{"formula": "trigonal VTaSnS6", "sg": "P312, #149", "xc": "rev-vdW-DF2", "DOS near E_F (about ±0.4 eV) [states/eV per atom]": 0.478, "spin polarisation in the vicinity of the Fermi level [%]": 50.64, "largest local magnetic moment (spin contribution) [μ_B]": 1.074}
{"formula": "tetragonal Cu2Ca3O4Cl2", "sg": "I4/mmm, #139", "case": "+2% biaxial strain in the (100) plane", "xc": "LDA", "DOS near E_F (about ±0.4 eV) [states/eV per atom]": 0.150}
{"formula": "triclinic In2AuCuPd6", "sg": "P-1, #2", "case": "-1.6% biaxial strain in the (001) plane", "xc": "r2SCAN", "DOS near E_F (about ±0.4 eV) [states/eV per atom]": 0.363, "energy difference ΔE with respect to the unstrained lattice [meV atom⁻¹]": 7.342, "mean in-plane normal stress in the tension-positive convention [GPa]": -4.857}
{"formula": "triclinic AgSb2F12 (silver(II) hexafluoroantimonate)", "sg": "P-1, #2", "case": "+0.8% biaxial strain in the (001) plane", "xc": "LDA", "remark": "doubtful: the average over energy may be far from the value at the Fermi level itself, and can even change the other way", "DOS near E_F (about ±0.4 eV) [states/eV per atom]": 0.256}
{"formula": "HfTiPt3Ni3", "sg": "Fmmm", "xc": "PBEsol", "DOS near E_F (about ±0.4 eV) [states/eV per atom]": 0.512}
{"formula": "orthorhombic TaGe", "sg": "Cmmm, #65", "xc": "mBEEF", "DOS near E_F (about ±0.4 eV) [states/eV per atom]": 0.768}
{"formula": "monoclinic Cd11Mn3", "sg": "C2/m, #12", "xc": "MS-PBEl", "DOS near E_F (about ±0.4 eV) [states/eV per atom]": 0.453, "spin polarisation in the vicinity of the Fermi level [%]": -34.61, "largest local magnetic moment (spin contribution) [μ_B]": 3.965}
{"formula": "monoclinic FeCSi", "sg": "C2/m, #12", "case": "spins ferromagnetic", "xc": "PBEsol", "DOS near E_F (about ±0.4 eV) [states/eV per atom]": 0.482, "spin polarisation in the vicinity of the Fermi level [%]": -15.60, "largest local magnetic moment (spin contribution) [μ_B]": 0.475}
{"formula": "trigonal PtSSe", "sg": "P3m1, #156", "case": "+3% biaxial strain in the (0001) plane", "xc": "MS2", "DOS near E_F (about ±0.4 eV) [states/eV per atom]": 0.166}
{"formula": "trigonal Co8W2NbTa", "sg": "P3m1, #156", "case": "-4.5% uniaxial strain along [1-100], other dimensions held", "xc": "PBEsol", "DOS near E_F (about ±0.4 eV) [states/eV per atom]": 1.398, "energy difference ΔE with respect to the unstrained lattice [meV atom⁻¹]": 42.37, "applied uniaxial stress (σ > 0 for tension) [GPa]": -26.68}
{"formula": "trigonal Sn2In3Ni6Pd", "sg": "P-3m1, #164", "xc": "r2SCAN", "DOS near E_F (about ±0.4 eV) [states/eV per atom]": 0.509}
{"formula": "orthorhombic Al5ReMn2", "sg": "Amm2, #38", "xc": "r2SCAN", "DOS near E_F (about ±0.4 eV) [states/eV per atom]": 0.463, "spin polarisation in the vicinity of the Fermi level [%]": -7.83, "largest local magnetic moment (spin contribution) [μ_B]": 2.917}
{"formula": "tetragonal ZnMg2BN3", "sg": "I4/mmm, #139", "xc": "LDA", "DOS near E_F (about ±0.4 eV) [states/eV per atom]": 0.120}
{"formula": "V2Pt2S6TeSe", "sg": "P1", "case": "spins alternating (001) planes", "xc": "r2SCAN", "DOS near E_F (about ±0.4 eV) [states/eV per atom]": 0.277, "largest local magnetic moment (spin contribution) [μ_B]": 0.954}
{"formula": "tetragonal TlAuPd2", "sg": "P42/mmc, #131", "xc": "LDA", "DOS near E_F (about ±0.4 eV) [states/eV per atom]": 0.383}
{"formula": "triclinic Zn2AgMgSe4", "sg": "P1, #1", "xc": "r2SCAN", "DOS near E_F (about ±0.4 eV) [states/eV per atom]": 0.419, "energy relative to the I-42m ordering [meV atom⁻¹]": -8.262}
{"formula": "tetragonal CdBaNaSb", "sg": "P4/nmm, #129", "xc": "r²SCAN+SOC", "DOS near E_F (about ±0.4 eV) [states/eV per atom]": 0.455}
{"formula": "orthorhombic W3VSe8", "sg": "Pmm2, #25", "case": "-1% biaxial strain in the (010) plane", "xc": "r²SCAN+rVV10", "DOS near E_F (about ±0.4 eV) [states/eV per atom]": 0.285}
{"formula": "monoclinic Ga2Ag2STe3", "sg": "Pm, #6", "case": "P1 order with 50% unlike pairs", "xc": "HSE06", "DOS near E_F (about ±0.4 eV) [states/eV per atom]": 0.120}
{"formula": "monoclinic Ta3WS7Te", "sg": "Pm, #6", "xc": "r²SCAN+rVV10", "DOS near E_F (about ±0.4 eV) [states/eV per atom]": 0.494}
{"formula": "monoclinic PbSnFe10", "sg": "C2/m, #12", "xc": "mBEEF", "DOS near E_F (about ±0.4 eV) [states/eV per atom]": 0.653, "spin polarisation in the vicinity of the Fermi level [%]": -46.36, "largest local magnetic moment (spin contribution) [μ_B]": 2.831}
{"formula": "tetragonal Ni2UB2C", "sg": "I4/mmm, #139", "case": "+2.25% uniaxial strain along [110]", "xc": "PBEsol", "DOS near E_F (about ±0.4 eV) [states/eV per atom]": 1.018, "largest local magnetic moment (spin contribution) [μ_B]": 1.085, "energy difference ΔE with respect to the unstrained lattice [meV atom⁻¹]": 5.697, "applied uniaxial stress (σ > 0 for tension) [GPa]": 7.225}
{"formula": "trigonal HfSc2Ba3O9", "sg": "P-3m1, #164", "case": "+1% biaxial strain in the (0001) plane, other dimensions held", "xc": "vdW-DF-cx", "DOS near E_F (about ±0.4 eV) [states/eV per atom]": 0.803, "energy difference ΔE with respect to the unstrained lattice [meV atom⁻¹]": 2.580, "mean in-plane normal stress in the tension-positive convention [GPa]": 3.012}
{"formula": "monoclinic Sn4Cu2NbZr", "sg": "Cm, #8", "xc": "r2SCAN", "DOS near E_F (about ±0.4 eV) [states/eV per atom]": 0.309, "energy relative to the P4mm ordering [meV atom⁻¹]": -1.501}
{"formula": "Fe3In2B2", "sg": "Cmmm", "case": "spins alternating (001) planes", "xc": "r2SCAN", "DOS near E_F (about ±0.4 eV) [states/eV per atom]": 0.453, "largest local magnetic moment (spin contribution) [μ_B]": 2.409}
{"formula": "rhombohedral VAg3Sc3Se8", "sg": "R-3m, #166", "xc": "PBEsol", "DOS near E_F (about ±0.4 eV) [states/eV per atom]": 0.379, "spin polarisation in the vicinity of the Fermi level [%]": 63.46, "largest local magnetic moment (spin contribution) [μ_B]": 1.358}
{"formula": "orthorhombic Ti4Zr3HfGe4", "sg": "Amm2, #38", "xc": "r2SCAN", "DOS near E_F (about ±0.4 eV) [states/eV per atom]": 0.903}
{"formula": "Sc6Ru3Pd2", "sg": "Immm", "xc": "SOGGA", "DOS near E_F (about ±0.4 eV) [states/eV per atom]": 0.508}
{"formula": "monoclinic Sc8Si2N2Se3S", "sg": "C2/m, #12", "xc": "PBEsol", "DOS near E_F (about ±0.4 eV) [states/eV per atom]": 0.334}
{"formula": "rhombohedral Sn4Si3", "sg": "R3m, #160", "case": "+2% biaxial strain in the (0001) plane", "xc": "r2SCAN", "DOS near E_F (about ±0.4 eV) [states/eV per atom]": 0.073, "energy difference ΔE with respect to the unstrained lattice [meV atom⁻¹]": 8.340, "mean in-plane normal stress in the tension-positive convention [GPa]": 2.312}
{"formula": "trigonal W3TiS4Se4", "sg": "P3m1, #156", "xc": "LDA", "DOS near E_F (about ±0.4 eV) [states/eV per atom]": 0.155}
{"formula": "CdCr2Se4", "sg": "Fd-3m", "case": "on the lattice of CdCr2S4", "xc": "BLYP", "DOS near E_F (about ±0.4 eV) [states/eV per atom]": 0.174, "spin polarisation in the vicinity of the Fermi level [%]": 82.43, "largest local magnetic moment (spin contribution) [μ_B]": 2.979}